crystal & symmetry & method & In$_{5}$As$_{3}$Sb$_{2}$–Ga$_{5}$As$_{3}$Sb$_{2}$ mixing energy (Cm endmembers as reference) [meV per atom] \\
\hline
In4GaAs3Sb2 & Cm & rev-vdW-DF2 & 11.58 \\